Relaxed structures from a DFT study of these cases:
- interstitial C in TiB2 (P6/mmm)
- a neutral B vacancy in TiB2 (P6/mmm)
- C trapped at a vacancy of B in TiB2 (P6/mmm)
- a neutral Ti vacancy in TiB2 (P6/mmm)
- C trapped at a vacancy of Ti in TiB2 (P6/mmm)
- C migration by the interstitial mechanism in TiB2 (P6/mmm)

They can include metastable forms, forms that only their symmetry keeps from distorting, and reference structures, such as a clean host or a free molecule. Many lattices were held, and may come from another functional. Learned potentials proposed many of the starting structures, and made any amorphous part.

A supercell (128 B, 1 C and 64 Ti atoms), relaxed in r2SCAN:
193
Lattice="12.1089 0 0 -6.0545 10.4866 0 0 0 12.9074" pbc="T T T"
Ti 0.011 0.02 0.04
Ti 1.501 2.6 0.043
Ti 3.023 5.235 0.002
Ti 4.545 7.873 0.002
B 1.937 0.63 1.615
B 4.627 0.853 1.613
B 7.545 0.872 1.613
B 10.428 0.888 1.613
C 0.754 1.308 1.612
B 3.194 1.734 1.613
B 6.077 1.749 1.613
B 8.995 1.768 1.613
B -0.424 1.993 1.614
B 3.029 3.478 1.613
B 6.047 3.498 1.613
B 9.039 3.52 1.613
B -0.095 3.633 1.614
B -1.575 4.434 1.613
B 1.498 4.362 1.613
B 4.537 4.368 1.613
B 7.546 4.382 1.613
B -1.524 6.137 1.613
B 1.515 6.113 1.613
B 4.539 6.118 1.613
B 7.562 6.122 1.613
B -3.017 6.97 1.613
B 0.006 6.986 1.613
B 3.029 6.99 1.613
B 6.053 6.995 1.613
B -2.966 8.674 1.613
B 0.022 8.726 1.613
B 3.031 8.74 1.613
B 6.07 8.746 1.613
B -4.445 9.475 1.613
B -1.47 9.587 1.613
B 1.521 9.61 1.613
B 4.54 9.63 1.613
Ti 0.012 0.021 3.186
Ti 9.059 0.004 3.233
Ti 1.501 2.599 3.183
Ti 4.563 2.616 3.233
Ti 7.549 2.631 3.239
Ti 3.022 5.235 3.224
Ti 6.049 5.246 3.232
Ti -0.015 5.26 3.233
Ti 9.064 5.255 3.239
Ti -4.526 7.848 3.233
Ti -1.496 7.853 3.239
Ti 1.519 7.861 3.232
Ti 4.546 7.873 3.224
Ti 0.019 10.477 3.239
Ti 10.5 2.676 3.269
Ti -2.931 10.431 3.269
B 1.519 0.871 4.825
B 10.591 0.879 4.839
B 3.032 1.742 4.839
B -0.005 1.75 4.825
B -0.007 3.496 4.839
B 3.026 3.488 4.831
B 6.05 3.498 4.849
B 1.508 4.364 4.831
B 4.537 4.369 4.842
B 1.516 6.114 4.842
B 4.539 6.118 4.84
B 7.563 6.12 4.849
B 0.005 6.988 4.849
B 3.029 6.99 4.84
B 6.052 6.994 4.842
B 3.031 8.738 4.842
B 6.06 8.743 4.832
B -4.534 9.611 4.839
B 1.518 9.61 4.849
B 4.542 9.62 4.832
B 4.552 0.872 4.857
B 7.566 0.874 4.854
B 6.057 1.747 4.854
B 9.07 1.749 4.857
B 9.066 3.505 4.861
B -1.521 4.378 4.857
B 7.558 4.375 4.852
B -1.515 6.119 4.854
B -3.026 6.989 4.854
B -3.02 8.729 4.857
B 0.01 8.732 4.852
B -1.498 9.603 4.861
Ti 0.003 0.005 6.445
Ti 1.51 2.616 6.445
Ti 3.028 -0.001 6.455
Ti 9.086 -0.001 6.455
Ti -1.515 2.622 6.455
Ti 4.537 2.622 6.455
Ti 7.563 2.624 6.461
Ti 0.002 5.239 6.455
Ti 3.025 5.239 6.451
Ti 6.049 5.246 6.455
Ti 9.077 5.246 6.461
Ti -4.543 7.868 6.455
Ti -1.509 7.861 6.461
Ti 1.519 7.861 6.455
Ti 4.543 7.868 6.451
Ti 0.005 10.484 6.461
B 1.514 0.873 8.067
B 4.541 0.873 8.067
B 7.569 0.874 8.067
B 10.596 0.874 8.067
B -0.001 1.748 8.067
B 3.026 1.747 8.067
B 6.053 1.747 8.067
B 9.081 1.748 8.067
B 0 3.494 8.067
B 3.025 3.493 8.067
B 6.051 3.496 8.067
B 9.08 3.496 8.067
B -1.515 4.369 8.067
B 1.513 4.366 8.067
B 4.537 4.369 8.067
B 7.564 4.371 8.067
B -1.513 6.116 8.067
B 1.515 6.114 8.067
B 4.539 6.118 8.067
B 7.566 6.12 8.067
B -3.028 6.992 8.067
B 0.002 6.988 8.067
B 3.029 6.99 8.067
B 6.052 6.994 8.067
B -3.026 8.739 8.067
B 0.004 8.736 8.067
B 3.031 8.738 8.067
B 6.055 8.741 8.067
B -4.541 9.614 8.067
B -1.512 9.611 8.067
B 1.517 9.612 8.067
B 4.543 9.614 8.067
Ti 0.003 0.005 9.689
Ti 3.028 -0.001 9.68
Ti 9.086 -0.001 9.679
Ti -1.515 2.622 9.679
Ti 1.51 2.616 9.689
Ti 4.537 2.622 9.68
Ti 7.563 2.624 9.673
Ti 0.002 5.24 9.679
Ti 3.025 5.239 9.683
Ti 6.049 5.246 9.679
Ti 9.077 5.246 9.673
Ti -4.543 7.868 9.679
Ti -1.509 7.861 9.673
Ti 1.519 7.861 9.679
Ti 4.543 7.868 9.683
Ti 0.005 10.484 9.673
B 1.518 0.871 11.309
B 4.552 0.872 11.277
B 7.566 0.874 11.28
B 10.59 0.879 11.295
B 3.031 1.742 11.295
B 6.057 1.747 11.28
B 9.07 1.749 11.277
B -0.005 1.75 11.308
B -0.008 3.496 11.295
B 3.026 3.488 11.303
B 6.05 3.498 11.285
B 9.066 3.504 11.273
B -1.521 4.378 11.277
B 1.508 4.364 11.303
B 4.537 4.369 11.292
B 7.558 4.375 11.282
B -1.515 6.119 11.28
B 1.516 6.114 11.292
B 4.539 6.118 11.294
B 7.563 6.12 11.285
B -3.026 6.989 11.28
B 0.005 6.988 11.285
B 3.029 6.99 11.294
B 6.052 6.994 11.292
B -3.02 8.729 11.277
B 0.01 8.733 11.282
B 3.031 8.738 11.292
B 6.06 8.743 11.302
B -4.534 9.611 11.295
B -1.498 9.603 11.273
B 1.518 9.609 11.285
B 4.542 9.62 11.302
Ti 9.059 0.004 12.901
Ti 4.563 2.616 12.901
Ti 7.549 2.631 12.895
Ti 10.499 2.676 12.864
Ti 6.049 5.246 12.902
Ti -0.015 5.26 12.901
Ti 9.064 5.255 12.895
Ti -4.525 7.848 12.901
Ti -1.496 7.853 12.895
Ti 1.519 7.861 12.902
Ti -2.932 10.431 12.865
Ti 0.019 10.477 12.895

A supercell (128 B, 1 C and 64 Ti atoms), relaxed in r2SCAN:
193
Lattice="12.1089 0 0 -6.0545 10.4866 0 0 0 12.9074" pbc="T T T"
Ti 7.569 2.621 0
Ti 10.591 2.624 0.009
Ti 1.663 2.904 0.009
Ti -3.026 5.242 0
Ti 6.056 5.242 -0.001
Ti 0.005 5.266 0.001
Ti 3.044 5.277 0.002
Ti 4.52 7.833 0.002
Ti 1.508 7.867 0
Ti 5.884 10.215 0.009
Ti 3.01 10.47 0.001
B 1.494 0.885 1.53
B 4.541 0.882 1.609
B 7.563 0.873 1.616
B 10.582 0.858 1.621
B 9.076 1.742 1.616
B -0.029 1.764 1.65
B 3.05 1.783 1.641
B 6.055 1.75 1.615
B 0.007 3.514 1.621
B 6.061 3.498 1.619
B 9.085 3.493 1.615
B -1.512 4.376 1.616
B 4.557 4.383 1.631
B 7.573 4.366 1.616
B -1.516 6.121 1.616
B 1.512 6.139 1.632
B 4.541 6.116 1.632
B 7.569 6.109 1.619
B -3.029 6.988 1.615
B -0.007 7.002 1.621
B 3.022 6.994 1.633
B 6.05 6.97 1.631
B -3.034 8.734 1.609
B -0.011 8.745 1.614
B 3.007 8.729 1.632
B -4.56 9.575 1.641
B -1.526 9.619 1.608
B 1.501 9.613 1.621
B 3.056 3.533 1.662
B 1.522 4.415 1.666
B 6.036 8.695 1.662
B 4.505 9.582 1.667
Ti 3.02 0.004 3.21
Ti 6.047 0.003 3.226
Ti 9.072 -0.001 3.235
Ti 12.105 -0.001 3.215
Ti 1.512 2.624 3.215
Ti 4.545 2.623 3.231
Ti 7.568 2.621 3.229
Ti 10.583 2.628 3.236
Ti -3.027 5.243 3.229
Ti 6.058 5.24 3.236
Ti -0.004 5.251 3.235
Ti -1.52 7.869 3.226
Ti 1.505 7.869 3.236
Ti 7.568 7.86 3.231
Ti 3.032 5.256 3.251
Ti 4.532 7.854 3.251
B 1.512 0.874 4.829
B 4.537 0.875 4.837
B 7.565 0.874 4.843
B 10.594 0.874 4.843
B -0.003 1.749 4.839
B 3.024 1.749 4.842
B 6.053 1.747 4.843
B 9.08 1.747 4.844
B -0.001 3.496 4.843
B 3.026 3.495 4.844
B 6.056 3.494 4.844
B 9.083 3.494 4.842
B -1.514 4.371 4.844
B 1.511 4.371 4.846
B 4.541 4.369 4.846
B 7.57 4.368 4.843
B -1.516 6.119 4.843
B 1.51 6.119 4.846
B 4.542 6.116 4.849
B 7.57 6.116 4.844
B -3.028 6.992 4.843
B -0.005 6.994 4.845
B 3.023 6.993 4.85
B 6.055 6.99 4.846
B -3.03 8.741 4.837
B -0.006 8.742 4.841
B 3.023 8.74 4.846
B 6.054 8.739 4.844
B -4.543 9.614 4.842
B -1.519 9.616 4.838
B 1.508 9.614 4.845
B 4.538 9.613 4.846
Ti 0.001 0.002 6.454
Ti 3.025 0.001 6.452
Ti 6.051 0.001 6.453
Ti 9.081 0 6.454
Ti -1.513 2.621 6.456
Ti 1.512 2.619 6.454
Ti 4.54 2.62 6.452
Ti 7.569 2.619 6.454
Ti -3.025 5.243 6.454
Ti -0.001 5.243 6.454
Ti 3.027 5.243 6.453
Ti 6.058 5.241 6.453
Ti -4.54 7.865 6.452
Ti -1.516 7.867 6.453
Ti 1.509 7.867 6.453
Ti 4.54 7.865 6.453
B 1.515 0.873 8.072
B 4.541 0.874 8.065
B 7.569 0.874 8.064
B 10.597 0.872 8.065
B 0.001 1.747 8.076
B 3.028 1.748 8.062
B 6.057 1.747 8.063
B 9.084 1.746 8.069
B 0.002 3.494 8.065
B 3.029 3.495 8.061
B 6.059 3.494 8.062
B 9.086 3.492 8.068
B -1.511 4.367 8.069
B 1.514 4.37 8.062
B 4.544 4.369 8.059
B 7.573 4.366 8.065
B -1.514 6.116 8.064
B 1.512 6.118 8.061
B 4.543 6.116 8.057
B 7.571 6.113 8.061
B -3.025 6.988 8.063
B -0.003 6.992 8.063
B 3.025 6.992 8.058
B 6.056 6.988 8.059
B -3.027 8.738 8.065
B -0.003 8.74 8.064
B 3.025 8.739 8.061
B 6.055 8.736 8.061
B -4.541 9.611 8.062
B -1.515 9.613 8.065
B 1.511 9.614 8.063
B 4.54 9.611 8.062
Ti 6.054 0.001 9.678
Ti -1.513 2.621 9.688
Ti 1.52 2.628 9.684
Ti 4.554 2.625 9.671
Ti 7.576 2.619 9.679
Ti -3.022 5.237 9.679
Ti 0 5.245 9.676
Ti 6.061 5.239 9.671
Ti 3.034 5.254 9.657
Ti -1.515 7.864 9.678
Ti 1.508 7.868 9.671
Ti 4.534 7.853 9.657
Ti 7.571 7.852 9.671
Ti -3.025 10.485 9.688
Ti 3.025 10.485 9.676
Ti 6.052 10.477 9.684
B 3.073 1.783 11.241
B 3.058 3.53 11.249
B 1.526 4.412 11.249
B 6.04 8.695 11.249
B -4.549 9.555 11.241
B 4.51 9.58 11.249
B 10.589 0.85 11.293
B 1.548 0.854 11.287
B 4.553 0.881 11.288
B 7.569 0.872 11.291
B 6.063 1.75 11.29
B 9.085 1.74 11.298
B 0.018 3.512 11.293
B 6.065 3.497 11.287
B 9.09 3.49 11.297
B -1.505 4.369 11.298
B 4.559 4.382 11.276
B 7.577 4.364 11.292
B -1.512 6.116 11.292
B 1.514 6.137 11.278
B 4.543 6.115 11.276
B 7.572 6.107 11.287
B -3.025 6.982 11.29
B -0.004 6.999 11.288
B 3.024 6.992 11.277
B 6.052 6.968 11.276
B -3.028 8.724 11.288
B -0.008 8.743 11.291
B 3.01 8.727 11.277
B -1.521 9.617 11.294
B 1.504 9.611 11.287
B 0.024 1.733 11.375
C 0.976 1.183 12.81
Ti 3.001 0.015 12.892
Ti 6.052 0.004 12.906
Ti 4.552 2.638 12.905
Ti 7.559 7.846 12.905
Ti -1.519 7.864 12.906

A supercell (128 B, 1 C and 64 Ti atoms), relaxed in r2SCAN:
193
Lattice="12.1089 0 0 -6.0545 10.4866 0 0 0 12.9074" pbc="T T T"
Ti 0.002 0.001 0.012
Ti 3.025 0.001 0.012
Ti 1.513 2.619 0.012
B -0.058 1.782 1.537
B 3.084 1.781 1.536
B -4.541 9.547 1.536
B 4.559 0.873 1.602
B 7.568 0.874 1.605
B 10.575 0.873 1.601
B 6.064 1.749 1.605
B 9.071 1.749 1.605
B -0.01 3.513 1.601
B 3.035 3.512 1.603
B 6.057 3.497 1.609
B 9.078 3.497 1.61
B -1.52 4.378 1.605
B 1.513 4.393 1.585
B 4.546 4.377 1.605
B 7.568 4.37 1.611
B -1.514 6.117 1.605
B 1.513 6.125 1.604
B 4.541 6.117 1.605
B 7.568 6.114 1.609
B -3.024 6.982 1.605
B 0.001 6.992 1.604
B 3.026 6.992 1.604
B 6.05 6.982 1.605
B -3.017 8.723 1.602
B 0.007 8.735 1.605
B 3.02 8.735 1.604
B 6.044 8.723 1.603
B -1.493 9.601 1.584
B 1.514 9.611 1.604
B 4.521 9.601 1.585
B 1.513 0.874 1.65
C 1.522 0.87 3.227
Ti 4.545 2.623 3.227
Ti 7.568 2.62 3.227
Ti 10.591 2.624 3.227
Ti 1.508 2.786 3.227
Ti -3.026 5.244 3.227
Ti 6.053 5.244 3.227
Ti -0.008 5.258 3.227
Ti 3.033 5.258 3.227
Ti -1.504 7.851 3.227
Ti 1.513 7.865 3.227
Ti 4.531 7.852 3.227
Ti 7.569 7.861 3.227
Ti -2.88 10.401 3.227
Ti 5.91 10.409 3.227
Ti 0.017 10.485 3.227
Ti 3.011 10.486 3.227
B 1.513 0.874 4.804
B 7.568 0.874 4.85
B 6.064 1.749 4.849
B 9.071 1.749 4.849
B 6.057 3.497 4.845
B 9.078 3.497 4.844
B -1.52 4.378 4.849
B 4.546 4.377 4.849
B 7.568 4.37 4.843
B -1.514 6.117 4.85
B 4.541 6.117 4.85
B 7.568 6.114 4.845
B -3.024 6.982 4.849
B 6.05 6.982 4.849
B 0.007 8.735 4.849
B 4.559 0.873 4.853
B 10.575 0.873 4.854
B -0.058 1.781 4.917
B 3.084 1.781 4.918
B -0.01 3.513 4.854
B 3.035 3.512 4.851
B 1.513 4.393 4.869
B 1.513 6.125 4.85
B 0.001 6.992 4.85
B 3.026 6.992 4.85
B -3.017 8.723 4.853
B 3.02 8.735 4.85
B 6.044 8.723 4.851
B -4.542 9.547 4.918
B -1.493 9.601 4.871
B 1.514 9.611 4.85
B 4.521 9.601 4.869
Ti 0.002 0.001 6.442
Ti 3.025 0.001 6.443
Ti 1.513 2.619 6.442
Ti 6.058 0.001 6.465
Ti 9.078 0.001 6.465
Ti 4.551 2.628 6.465
Ti 7.568 2.622 6.459
Ti 10.584 2.628 6.464
Ti -3.028 5.243 6.459
Ti -0.003 5.246 6.465
Ti 3.029 5.246 6.465
Ti 6.055 5.243 6.459
Ti -1.513 7.862 6.465
Ti 1.513 7.865 6.463
Ti 4.54 7.862 6.465
Ti 7.568 7.852 6.465
B 1.514 0.874 8.059
B 4.54 0.874 8.07
B 7.568 0.874 8.074
B 10.595 0.874 8.07
B 0 1.748 8.072
B 3.027 1.748 8.073
B 6.056 1.747 8.073
B 9.08 1.747 8.074
B 0 3.495 8.07
B 3.027 3.495 8.07
B 6.055 3.496 8.07
B 9.081 3.496 8.07
B -1.514 4.371 8.074
B 1.514 4.37 8.071
B 4.541 4.371 8.074
B 7.568 4.37 8.07
B -1.514 6.117 8.074
B 1.513 6.117 8.071
B 4.54 6.117 8.074
B 7.568 6.117 8.07
B -3.026 6.99 8.073
B 0 6.992 8.072
B 3.026 6.992 8.072
B 6.053 6.99 8.074
B -3.028 8.739 8.07
B -0.001 8.739 8.072
B 3.027 8.739 8.071
B 6.055 8.739 8.07
B -4.541 9.612 8.073
B -1.513 9.612 8.072
B 1.513 9.612 8.072
B 4.54 9.612 8.071
Ti 0.001 0 9.681
Ti 3.026 0.001 9.681
Ti 6.055 0 9.681
Ti -1.515 2.622 9.681
Ti 1.514 2.62 9.681
Ti 4.543 2.623 9.681
Ti 7.568 2.622 9.681
Ti -3.028 5.243 9.681
Ti 0.001 5.244 9.681
Ti 3.026 5.244 9.681
Ti 6.054 5.244 9.681
Ti -1.514 7.865 9.681
Ti 1.514 7.865 9.681
Ti 4.54 7.865 9.681
Ti 7.568 7.863 9.681
Ti 3.027 10.485 9.681
B 1.514 0.874 11.303
B 4.54 0.874 11.291
B 7.568 0.874 11.288
B 10.595 0.874 11.291
B 0 1.748 11.29
B 3.027 1.748 11.289
B 6.056 1.747 11.288
B 9.08 1.747 11.288
B 0 3.495 11.291
B 3.027 3.495 11.292
B 6.055 3.496 11.292
B 9.081 3.496 11.292
B -1.514 4.371 11.288
B 1.513 4.37 11.291
B 4.541 4.371 11.288
B 7.568 4.37 11.291
B -1.514 6.117 11.288
B 1.513 6.117 11.29
B 4.54 6.117 11.288
B 7.568 6.117 11.292
B -3.026 6.99 11.288
B 0 6.992 11.29
B 3.026 6.992 11.289
B 6.053 6.99 11.288
B -3.028 8.739 11.291
B -0.001 8.739 11.29
B 3.027 8.739 11.29
B 6.055 8.739 11.292
B -4.541 9.612 11.289
B -1.513 9.612 11.29
B 1.513 9.612 11.29
B 4.54 9.612 11.291
Ti 6.058 0.001 12.897
Ti 9.078 0.001 12.896
Ti 4.551 2.628 12.897
Ti 7.568 2.622 12.903
Ti 10.584 2.628 12.898
Ti -3.028 5.243 12.903
Ti -0.003 5.246 12.896
Ti 3.029 5.246 12.897
Ti 6.055 5.243 12.903
Ti -1.513 7.862 12.897
Ti 1.513 7.865 12.899
Ti 4.54 7.862 12.897
Ti 7.568 7.852 12.897

A supercell (128 B, 1 C and 64 Ti atoms), relaxed in r2SCAN:
193
Lattice="12.1089 0 0 -6.0545 10.4866 0 0 0 12.9074" pbc="T T T"
Ti 0.002 0.016 0.031
Ti 9.065 -0.001 0.005
Ti 6.055 5.249 0
Ti -4.538 7.867 0.004
Ti -1.513 7.863 -0.001
Ti 1.514 7.864 -0.001
Ti 4.538 7.867 0.004
Ti -3.01 10.485 0.005
Ti 0 10.485 0.002
C -0.001 2.269 0.169
B 0 3.444 1.507
B 4.561 0.862 1.631
B 7.549 0.863 1.631
B 6.054 1.744 1.631
B 6.055 3.496 1.629
B -1.532 4.355 1.606
B 1.532 4.355 1.605
B 4.558 4.376 1.628
B 7.552 4.376 1.628
B -1.515 6.104 1.608
B 1.516 6.104 1.607
B 4.546 6.121 1.62
B 7.564 6.121 1.62
B -3.026 6.985 1.617
B 0 6.979 1.609
B 3.026 6.985 1.617
B 6.054 6.996 1.619
B -3.019 8.726 1.62
B 0 8.726 1.616
B 3.019 8.727 1.62
B 6.055 8.741 1.618
B -4.525 9.597 1.627
B -1.506 9.603 1.622
B 1.507 9.603 1.621
B 4.526 9.597 1.627
B 1.576 0.837 1.687
B 10.534 0.837 1.687
B 0.001 1.677 1.664
B 3.069 1.737 1.655
B 9.041 1.737 1.655
B 3.067 3.502 1.653
B 9.043 3.503 1.653
Ti 1.526 2.614 3.229
Ti 4.554 2.618 3.248
Ti 7.556 2.619 3.247
Ti 10.583 2.613 3.229
Ti 0 5.236 3.217
Ti 3.027 5.24 3.231
Ti 6.054 5.245 3.236
Ti 9.082 5.239 3.231
Ti -4.538 7.86 3.233
Ti -1.511 7.853 3.229
Ti 1.51 7.853 3.229
Ti 4.538 7.86 3.233
Ti -3.014 10.472 3.24
Ti 0 10.477 3.236
Ti 3.014 10.472 3.241
Ti 6.055 10.476 3.226
B 1.515 0.869 4.848
B 4.543 0.869 4.85
B 7.566 0.869 4.85
B 10.594 0.869 4.849
B 0 1.743 4.838
B 3.029 1.743 4.848
B 9.08 1.744 4.848
B 0 3.49 4.832
B 3.029 3.492 4.845
B 6.055 3.495 4.849
B 9.081 3.492 4.846
B -1.514 4.365 4.843
B 1.514 4.365 4.843
B 4.541 4.369 4.847
B 7.568 4.369 4.847
B -1.513 6.111 4.838
B 1.513 6.11 4.838
B 4.541 6.116 4.844
B 7.568 6.116 4.845
B -3.026 6.987 4.844
B 0 6.983 4.839
B 3.026 6.987 4.844
B 6.054 6.99 4.845
B -3.025 8.732 4.846
B 0 8.73 4.843
B 3.026 8.732 4.846
B 6.055 8.735 4.845
B -4.539 9.609 4.846
B -1.511 9.606 4.847
B 1.512 9.606 4.847
B 4.539 9.609 4.846
B 6.055 1.744 4.852
Ti 0 5.241 6.45
Ti 0 0.001 6.457
Ti -1.512 2.62 6.453
Ti 1.512 2.62 6.453
Ti 4.541 2.621 6.455
Ti 7.568 2.621 6.455
Ti -3.026 5.243 6.454
Ti 3.027 5.242 6.454
Ti 6.055 5.248 6.455
Ti -4.542 7.866 6.456
Ti -1.514 7.861 6.453
Ti 1.515 7.861 6.453
Ti 4.541 7.866 6.456
Ti -3.027 10.485 6.456
Ti 0 10.481 6.456
Ti 3.027 10.485 6.457
B 1.513 0.876 8.068
B 4.541 0.874 8.063
B 7.568 0.874 8.062
B 10.596 0.877 8.067
B 3.026 1.75 8.064
B 6.055 1.747 8.058
B 9.083 1.75 8.064
B 0 1.751 8.08
B 0 3.498 8.063
B 3.028 3.498 8.061
B 6.055 3.499 8.058
B 9.081 3.498 8.061
B -1.514 4.371 8.065
B 1.514 4.37 8.065
B 4.541 4.374 8.062
B 7.568 4.373 8.062
B -1.515 6.119 8.061
B 1.515 6.119 8.061
B 4.542 6.122 8.063
B 7.567 6.122 8.063
B -3.028 6.994 8.065
B 0 6.991 8.063
B 3.029 6.994 8.065
B 6.054 6.998 8.068
B -3.028 8.74 8.065
B 0 8.737 8.064
B 3.029 8.74 8.065
B 6.055 8.745 8.072
B -4.543 9.617 8.072
B -1.514 9.611 8.065
B 1.514 9.612 8.065
B 4.542 9.618 8.072
Ti 0.001 0.012 9.703
Ti 9.08 0 9.679
Ti -1.514 2.625 9.692
Ti 1.514 2.625 9.693
Ti 4.554 2.625 9.658
Ti 7.555 2.625 9.658
Ti -3.033 5.253 9.67
Ti 0 5.261 9.664
Ti 3.033 5.253 9.67
Ti 6.055 5.253 9.672
Ti -4.542 7.875 9.681
Ti -1.515 7.868 9.677
Ti 1.515 7.868 9.677
Ti 4.542 7.874 9.681
Ti -3.025 10.486 9.679
Ti 0 10.483 9.672
B 3.072 1.744 11.245
B 9.037 1.744 11.245
B 3.069 3.512 11.24
B 9.04 3.512 11.239
B 0.001 3.553 11.209
B 1.555 0.874 11.269
B 4.561 0.868 11.278
B 7.549 0.868 11.278
B 10.555 0.875 11.269
B 6.054 1.748 11.277
B 6.055 3.501 11.274
B -1.53 4.377 11.286
B 1.53 4.377 11.287
B 4.558 4.383 11.275
B 7.551 4.383 11.277
B -1.521 6.123 11.287
B 1.522 6.123 11.287
B 4.547 6.128 11.287
B 7.562 6.128 11.287
B -3.03 6.997 11.291
B 0 6.991 11.29
B 3.03 6.997 11.29
B 6.055 7.004 11.293
B -3.025 8.74 11.294
B 0 8.735 11.291
B 3.026 8.741 11.293
B 6.055 8.752 11.301
B -4.535 9.619 11.303
B -1.509 9.609 11.29
B 1.509 9.61 11.29
B 4.536 9.619 11.303
B 0 1.791 11.412
Ti 1.817 2.639 12.888
Ti 4.577 2.623 12.906
Ti 7.533 2.623 12.906
Ti 10.292 2.641 12.887
Ti 0 5.255 12.891
Ti 3.049 5.25 12.904
Ti 9.06 5.251 12.905

A supercell (128 B, 1 C and 64 Ti atoms), relaxed in r2SCAN:
193
Lattice="12.1089 0 0 -6.0545 10.4866 0 0 0 12.9074" pbc="T T T"
Ti 7.567 2.611 0.001
B 1.515 0.654 1.125
B -4.541 9.467 1.468
B 4.504 0.863 1.622
B 7.568 0.872 1.617
B 10.633 0.864 1.621
B 0.07 1.744 1.638
B 2.959 1.743 1.637
B 6.034 1.741 1.619
B 9.101 1.742 1.619
B 0.012 3.507 1.62
B 3.015 3.508 1.62
B 6.049 3.488 1.615
B 9.087 3.488 1.615
B -1.507 4.362 1.617
B 1.513 4.387 1.619
B 4.534 4.362 1.617
B 7.567 4.356 1.613
B -1.51 6.107 1.612
B 1.513 6.126 1.616
B 4.536 6.108 1.612
B 7.568 6.101 1.606
B -3.022 6.964 1.602
B -0.001 6.992 1.613
B 3.027 6.993 1.612
B 6.048 6.965 1.601
B -3.015 8.698 1.581
B -0.001 8.738 1.613
B 3.028 8.738 1.612
B 6.042 8.699 1.58
B -1.517 9.601 1.606
B 1.513 9.612 1.614
B 4.544 9.602 1.606
C 1.517 1.279 2.411
Ti 6.047 0.004 3.225
Ti 9.088 0.004 3.225
Ti -1.516 2.639 3.247
Ti 4.543 2.639 3.247
Ti 7.567 2.623 3.229
Ti -3.028 5.242 3.228
Ti 6.054 5.243 3.228
Ti -0.004 5.266 3.244
Ti 3.031 5.266 3.245
Ti -4.542 7.868 3.213
Ti -1.517 7.863 3.222
Ti 1.513 7.873 3.23
Ti 4.544 7.863 3.222
Ti -6.034 10.475 3.231
Ti -3.05 10.475 3.229
Ti 1.511 2.835 3.411
B 4.536 0.884 4.846
B 7.567 0.88 4.841
B 10.599 0.884 4.847
B 6.054 1.753 4.845
B 9.081 1.753 4.845
B 6.056 3.501 4.846
B 9.079 3.502 4.847
B 7.568 4.373 4.841
B -1.52 6.131 4.85
B 4.547 6.131 4.849
B 7.568 6.122 4.838
B -3.032 6.999 4.839
B 6.058 6.999 4.84
B -3.03 8.745 4.845
B 6.057 8.745 4.846
B -0.005 8.752 4.84
B 3.031 8.752 4.841
B -4.541 9.628 4.849
B -1.519 9.623 4.848
B 1.513 9.621 4.84
B 4.544 9.624 4.848
B 1.513 0.895 4.941
B -0.006 1.772 4.892
B 3.031 1.772 4.894
B -0.021 3.535 4.907
B 3.047 3.534 4.905
B -1.526 4.387 4.859
B 1.513 4.436 4.929
B 4.551 4.387 4.859
B 1.513 6.155 4.868
B -0.006 7.01 4.851
B 3.032 7.01 4.85
Ti -4.541 7.869 6.45
Ti 3.03 0.002 6.468
Ti 6.055 0.005 6.454
Ti 9.08 0.006 6.454
Ti 12.104 0.002 6.468
Ti 1.513 2.641 6.487
Ti 4.546 2.628 6.465
Ti 7.567 2.624 6.456
Ti 10.589 2.629 6.465
Ti 6.059 5.249 6.457
Ti 9.076 5.249 6.457
Ti -0.01 5.269 6.476
Ti 3.036 5.27 6.477
Ti -1.517 7.872 6.456
Ti 1.513 7.881 6.46
Ti 4.544 7.872 6.456
B 1.514 0.875 8.074
B 4.543 0.875 8.067
B 7.568 0.875 8.066
B 10.592 0.875 8.068
B 6.057 1.748 8.07
B 9.079 1.748 8.07
B -0.003 1.751 8.073
B 3.029 1.751 8.074
B -0.003 3.502 8.078
B 3.03 3.501 8.077
B 6.057 3.496 8.069
B 9.078 3.496 8.069
B -1.517 4.372 8.073
B 1.513 4.377 8.079
B 4.543 4.372 8.073
B 7.567 4.369 8.068
B -1.516 6.12 8.071
B 1.514 6.124 8.075
B 4.543 6.12 8.071
B 7.568 6.115 8.066
B -3.028 6.99 8.065
B 0 6.997 8.072
B 3.027 6.997 8.072
B 6.054 6.99 8.065
B -3.027 8.736 8.066
B 0 8.743 8.067
B 3.027 8.742 8.067
B 6.054 8.736 8.066
B -4.542 9.611 8.065
B -1.513 9.613 8.067
B 1.513 9.615 8.067
B 4.539 9.614 8.066
Ti 1.513 2.62 9.676
Ti 4.543 2.618 9.679
Ti 7.567 2.617 9.68
Ti 10.592 2.618 9.679
Ti -0.002 5.243 9.682
Ti 3.028 5.243 9.682
Ti 6.054 5.234 9.678
Ti 9.082 5.234 9.678
Ti -1.51 7.856 9.673
Ti 1.513 7.864 9.68
Ti 4.537 7.856 9.674
Ti 7.567 7.851 9.669
Ti -3.023 10.478 9.669
Ti 0.004 10.482 9.676
Ti 3.023 10.483 9.675
Ti 6.05 10.478 9.669
B 1.513 0.856 11.25
B 4.551 0.866 11.273
B 7.568 0.869 11.291
B 10.584 0.866 11.272
B -0.004 1.735 11.275
B 3.03 1.735 11.274
B 6.056 1.74 11.291
B 9.079 1.741 11.292
B -0.002 3.488 11.283
B 3.029 3.488 11.284
B 6.053 3.486 11.293
B 9.082 3.485 11.293
B -1.514 4.36 11.291
B 1.513 4.365 11.284
B 4.54 4.36 11.29
B 7.568 4.355 11.291
B -1.51 6.105 11.288
B 1.513 6.111 11.292
B 4.538 6.104 11.288
B 7.568 6.096 11.281
B -3.023 6.969 11.277
B 0.002 6.984 11.29
B 3.025 6.984 11.29
B 6.05 6.969 11.276
B -3.023 8.71 11.261
B 0.005 8.73 11.287
B 3.021 8.73 11.286
B 6.05 8.71 11.261
B -4.541 9.587 11.258
B -1.504 9.597 11.269
B 1.513 9.607 11.291
B 4.53 9.597 11.27
Ti -2.976 10.418 12.819
Ti 6.002 10.42 12.819
Ti -1.504 2.614 12.905
Ti 1.513 2.634 12.854
Ti 4.53 2.614 12.905
Ti 0 5.24 12.906
Ti 3.027 5.24 12.906
Ti 6.051 5.224 12.902
Ti 9.085 5.224 12.903
Ti -1.507 7.843 12.896
Ti 4.533 7.844 12.896
Ti 7.568 7.811 12.871
Ti 1.513 7.86 12.904
Ti 0.003 10.48 12.905
Ti 3.024 10.481 12.905
